{"compound": "fluorinated α-Al2O3(0001), with 10.2 F per nm²", "system": "ligand transfer F* + Al(CH3)3 → CH3* + AlF(CH3)2, which hands CH3 to a top Al atom (originally bonded to 2 O and 2 F), 1.37 nm² cell", "method": "HSE06-D3(BJ)//r²SCAN+rVV10", "remark": "not checked against measurements; the starting site has a lower form", "most strongly bound state energy found, relative to the isolated reactants [eV]": -2.43, "ΔE_rxn from the most strongly bound state found to the separated products [eV]": 1.95}